crystal, system, theory, remark, "infrared intensity (per cell, field normal to the surface) [km/mol]"
(101) surface of α-cristobalite SiO2 with 4.9 Q³ silanols/nm², "band of the symmetric C-H stretch of CH3 bonded to In (2 modes per cell) at the reacting site after the step O-SiMe3* + InMe3 → O-InMe2* + SiMe4 (earlier: SiMe3(NMe2) binds at O-H and loses NMe2 as HNMe2), cell area 1.6 nm²", r²SCAN+rVV10, not checked against measurements; the product may have lower forms, 3.7